DFT results

| compound | space group | system | theory | remark | result |
|---|---|---|---|---|---|
| tetragonal LaTi₂Ga₂ | #139 | using the LaSc₂Ga₂ cell parameters | MS-PBEl | - | electronic DOS in a window of about ±0.2 eV centered on the Fermi energy 0.905 states/eV per atom; electron spin polarization in an energy window around EF 14.53 %; maximum local spin moment 0.933 μB |
| hexagonal InSnSb | #186 | -2.4% uniaxial strain parallel to [0001] | mBEEF | doubtful | electronic DOS in a window of about ±0.2 eV centered on the Fermi energy 0.392 states/eV per atom |
| C15 ZrCo₂ | - | +1.6% strain along [001], no Poisson relaxation | MS2 | - | electronic DOS in a window of about ±0.2 eV centered on the Fermi energy 1.273 states/eV per atom; strain energy 3.180 meV/atom; uniaxial stress (+ tensile, − compressive) 4.822 GPa |
| orthorhombic NbMoSi₂ | #44 | - | HSE06 hybrid DFT | - | electronic DOS in a window of about ±0.2 eV centered on the Fermi energy 0.421 states/eV per atom; ⟨vF⟩ 4.207 10⁵ m/s |